First-principles data

crystal; space group; case; theory; remark; result
BiPOS2; P4/nmm, #129; at 3 GPa; DFT-LDA; -; V/N 17 Å^3/atom
Y2CuZn4Ga3; P-4m2; +2% biaxial strain in the (100) plane; GGA-PBEsol; -; V/N 18 Å^3/atom
RhPd; I41/amd, #141; +1% uniaxial deformation along [001]; r²SCAN; -; V/N 14 Å^3/atom
Ca2BiTaO6; C2/m, #12; -; MACE-MPA-0 (machine-learned potential); without LO-TO splitting; top zone-centre optical mode 718 cm^-1
Cd2HgZn2Te5; I-4m2, #119; -; GGA-PBEsol; -; wavenumber of the lowest-lying optical phonon at the Brillouin zone centre (negative if imaginary) 23.88 cm^-1
HfSn3O8; P422, #89; -; DD-PBE0+SOC; -; "theoretical direct band gap 3.595 eV; median optical transition energy 10.61 eV"
C8H26In2N4; P-1, #2; -; DFT-LDA; -; theoretical energy gap 2.5 eV
Pt7Ag4; C2/m, #12; -; SevenNet-l3i5 (machine-learned potential); -; "Hill-averaged shear modulus GH 43.47 GPa; isotropic Young's modulus in the Voigt–Reuss–Hill (VRH) scheme 120.7 GPa; Poisson's ratio from the Hill-averaged bulk and shear moduli 0.388; isotropic aggregate VP 3.780 km/s; isotropic aggregate VS 1.619 km/s; Debye temperature (elastic) 214.6 K"